tetragonal ScGe2TaO8 (space group I-4m2, no. 119)
functional: GGA-PBEsol
compression modulus: 212 GPa